Formula	Symmetry	System	Theory	Remark	Result	experimental value
Ag5Cu4	R3	Cd substituting for Ag (site 1 of 3), 1 in 20	r2SCAN+SOC	-	density of states within about 0.4 eV of the Fermi energy 0.270 states/eV per atom	-
Nb2AlC MAX phase	P63/mmc	Mo substituting for Al, 1 in 8	r2SCAN+rVV10	doubtful	substitution energy 1.92 eV	-
Zn3Ga5	R-3m	neutral vacant Ga site (VGa) (next to 2 Ga and 4 Zn), 32-atom supercell	HSE	-	density of states within about 0.4 eV of the Fermi energy 0.311 states/eV per atom	-
BeZnGe2As4	I-42m	(100) surface, 13.8 Å film	r²SCAN	-	computed VBM–CBM gap 0.00 eV	-
Hf2ZrSnS8	Pm	-	r2SCAN+rVV10	doubtful: it includes the strain energy of another functional's geometry	heat of formation -1.53 eV atom⁻¹	-
CoPtSi	F-43m	-	HSEsol	-	density of states within about 0.4 eV of the Fermi energy 0.310 states/eV per atom	-
EuGa2Al2	I4/mmm	(100) surface, 4.2 Å film	HSE	-	work function Φ 4.00 eV	-
Ag4Cu	I4/mmm	neutral Cu on the Ag site (CuAg) (next to 8 Ag and 4 Cu), 25-atom simulation cell, Cu-rich chemical potentials	GGA-PBEsol	-	formation energy 0.27 eV	-
Ge5Si3	Amm2	neutral Si-on-Ge antisite (site 3 of 4), 48-atom cell	GW (G0W0 from r2SCAN)	-	computed largest energy gap near the Fermi level 0.795 eV; computed HOMO-LUMO energy gap ΔEHL 0.795 eV	-
LaLu3Cr4C2Si4	Amm2	-	GGA-PBEsol	-	density of states within about 0.4 eV of the Fermi energy 0.817 states/eV per atom; energy of mixing ΔE_mix (reference states: La2Cr2CSi2 and Lu2Cr2CSi2, both in space group I4/mmm) 31.52 meV atom⁻¹	-
YMnFeGe2	F222	-	r²SCAN	-	magnetic moment per atom 0.89 μB per atom	-
ScHf4N5	C2/m	-	GGA-PBEsol	-	density of states within about 0.4 eV of the Fermi energy 0.262 states/eV per atom	-
MgZrN2	I41/amd	(110) face, 11.0 Å thick film	r²SCAN	-	surface energy 2.77 J/m2	-
Ag8Si	C2/m	-	GFN1-xTB (tight binding)	-	mean atomic volume 18.3 Å3/atom	-
NaMg2InSe4	I-42m	(100) face, 6.2 Å thick film	PBEsol+D3	doubtful: it includes the strain energy of another functional's geometry	surface energy 0.76 J/m2	-
Cu5ZnO8	I-4m2	Cu-site Ni (NiCu) (4-fold site), on 1 of 10 sublattice sites	r²SCAN	-	highest spin moment of any atom 1.960 μB	-
LaFeSn3	I4mm	-	vdW-DF2	-	density of states within about 0.2 eV of the Fermi energy 0.575 states/eV per atom	-
Hf2Ge	I4/mcm	-	DFT-LDA	-	density of states within about 0.4 eV of the Fermi energy 0.452 states/eV per atom	-
tricalcium dinitride	C2/m	(100) face, 19.4 Å thick film	HSE	-	surface energy 0.88 J/m2	-
Rb2MoOBr5	I4mm	Mo-site vanadium, on 1 of 4 sublattice sites	GGA-PBEsol	doubtful	computed largest energy gap near the Fermi level 0.212 eV	-
ordered PbS0.25Te0.5Se0.25	C2/m	-	r²SCAN	-	energy of mixing ΔE_mix (reference states: Pb4SSe3 and Pb4STe3, both in space group R-3m) 3.970 meV atom⁻¹	-
ordered In0.5Al0.5Se0.875S0.125	Pm	-	r2SCAN+rVV10	-	ρ_calc 4.496 g/cm3; average distance from each atom to its closest neighbor 2.500 Å; cell length a 8.103 Å; length of lattice vector b 3.825 Å; unit-cell edge length c 13.73 Å; conventional unit-cell parameter β 90.53 °	-
WPd7Pt	Imm2	-	mBEEF	-	density of states within about 0.4 eV of the Fermi energy 0.776 states/eV per atom	-
SrBi2O6	P-31m	-	HSE	-	computed largest energy gap near the Fermi level 2.937 eV; computed HOMO-LUMO energy gap ΔEHL 2.937 eV	optical gap 2.0 eV (diffuse reflectance)